{"compound": "SrCa2Zn9", "space_group": "C2/m, monoclinic", "system": "mercury-for-zinc substitution (Hg_{Zn}) (site 3 of 3), 1 in 27", "method": "PET-OMat-S (machine-learned potential)", "energy of substitution [eV]": -0.03}
{"compound": "TaMo3C2N2", "space_group": "P-6m2, hexagonal", "system": "chlorine-for-carbon substitution (Cl_{C}), 1 in 8", "method": "MACE-MPA-0 (machine-learned potential)", "energy of substitution [eV]": 1.47}
{"compound": "KLi2LuSb2", "space_group": "P-3m1, trigonal", "system": "magnesium-for-lithium substitution (Mg_{Li}), 1 in 18", "method": "HSE06", "energy of substitution [eV]": 1.27}
{"compound": "alpha-AgGaO2", "system": "ruthenium-for-gallium substitution (Ru_{Ga}), 1 in 7", "method": "r2SCAN", "energy of substitution [eV]": 3.03}
{"compound": "Ti5Si3", "space_group": "P63/mcm, hexagonal", "system": "tin-for-silicon substitution (Sn_{Si}), 1 in 12", "method": "r2SCAN+rVV10", "energy of substitution [eV]": 1.44}
{"compound": "Ga5NPAs3", "space_group": "Imm2, orthorhombic", "system": "carbon-for-nitrogen substitution (C_{N}), 1 in 5", "method": "vdW-DF-C09", "remark": "doubtful: it includes the strain energy of another functional's geometry", "energy of substitution [eV]": 2.49}
{"compound": "Nb3W2Mo4", "space_group": "P-3m1, trigonal", "system": "silver-for-molybdenum substitution (Ag_{Mo}) (next to 4 Nb and 4 W), 1 in 16", "method": "r2SCAN", "energy of substitution [eV]": 2.34}
{"compound": "2H-CuAlO2", "system": "iron-for-aluminum substitution (Fe_{Al}), 1 in 8", "method": "r2SCAN", "energy of substitution [eV]": 4.59}
{"compound": "HgGa4P4Se", "space_group": "Cm", "system": "As substituting for P (site 1 of 4), 1 in 12", "method": "PBEsol", "energy of substitution [eV]": 0.15}
{"compound": "Hg2Zn5Se2Te5", "space_group": "P1, triclinic", "system": "gallium-for-mercury substitution (Ga_{Hg}) (next to 4 Te), 1 in 4", "method": "PET-OMAD-S (machine-learned potential)", "energy of substitution [eV]": -0.20}
{"compound": "IrNiGe2Si2", "space_group": "R-3m", "system": "As substituting for Ge, 1 in 8", "method": "revTPSS", "remark": "doubtful: it includes the strain energy of another functional's geometry", "energy of substitution [eV]": 0.16}
{"compound": "MgSc2Ru4Al", "space_group": "P4/mmm, tetragonal", "system": "germanium-for-aluminum substitution (Ge_{Al}), 1 in 4", "method": "PBEsol", "energy of substitution [eV]": -0.03}
{"compound": "ordered Sn0.2Ge0.8S0.4Te0.6", "space_group": "Cm, monoclinic", "system": "selenium-for-sulfur substitution (Se_{S}) (3-fold site), 1 in 6", "method": "LAK", "remark": "doubtful: it includes the strain energy of another functional's geometry", "energy of substitution [eV]": -0.38}
{"compound": "Zn3Al2Sn3N8", "space_group": "P-4", "system": "Ge substituting for Al (site 2 of 2), 1 in 4", "method": "r2SCAN", "energy of substitution [eV]": 2.97}
{"compound": "SrPt4Ge12", "space_group": "Im-3, cubic", "system": "gallium-for-germanium substitution (Ga_{Ge}), 1 in 24", "method": "PBEsol", "energy of substitution [eV]": 0.13}
{"compound": "LaPd4ZnAl2", "space_group": "R-3m, rhombohedral", "system": "cadmium-for-zinc substitution (Cd_{Zn}), 1 in 4", "method": "OFR2", "remark": "doubtful: it includes the strain energy of another functional's geometry", "energy of substitution [eV]": 0.87}